Computed values

[r2SCAN meta-GGA] monoclinic Sr(SCN)2 (strontium thiocyanate) (C2/c, No. 15): field gradient Vzz (Sr) = 5.34 ×10²¹ V/m², field gradient's asymmetry (Sr) = 0.89, quadrupole coupling size (Sr) = 39.4 MHz, highest NQR line (Sr) = 6.12 MHz, field gradient Vzz (C) = -3.64 ×10²¹ V/m², field gradient's asymmetry (C) = 0.18
[r2SCAN meta-GGA] monoclinic SnAu2Sr8 (C2/m, No. 12): field gradient Vzz (Sn) = 9.95 ×10²¹ V/m², field gradient's asymmetry (Sn) = 0.79
[r2SCAN meta-GGA] LaSc2Ga6 (P6/mmm): field gradient Vzz (La) = 0.79 ×10²¹ V/m², field gradient's asymmetry (La) = 0.00, quadrupole coupling size (La) = 3.93 MHz, highest NQR line (La) = 0.842 MHz, field gradient Vzz (Sc) = 0.72 ×10²¹ V/m², field gradient's asymmetry (Sc) = 0.00
[r2SCAN+U] monoclinic MoNa2F5 (C2/c, No. 15): field gradient Vzz (Na) = -0.62 ×10²¹ V/m², field gradient's asymmetry (Na) = 0.69, quadrupole coupling size (Na) = 1.56 MHz, highest NQR line (Na) = 0.842 MHz, field gradient Vzz (Mo) = 9.78 ×10²¹ V/m², field gradient's asymmetry (Mo) = 0.35